Computed values

Compound; Space group; Case; Theory; Result
Bi₂Ga₄Se₆Te₃; -; nanosheet; DFT (PBE); "average nearest-neighbour interatomic distance 2.662 Å; thickness between the outermost atoms 7.538 Å; a 3.891 Å; lattice constant b 21.27 Å; average Ga-site bond length (6 nearest neighbors) 2.827 Å"
La2Au2MgSn; P3m1; on the lattice of Y2Au2MgSn; r2SCAN meta-GGA; "average nearest-neighbour interatomic distance 2.848 Å; average first-shell bond length around the La site 3.336 Å"